DFT results

Q: What does optB88-vdW give for VScO₂Br₂ (Pmm2, orthorhombic) (remark: doubtful: it includes the strain energy of another functional's geometry)?
A: The formation energy referenced to the Pmmn phases of ScOBr and VOBr is 20.29 meV/atom.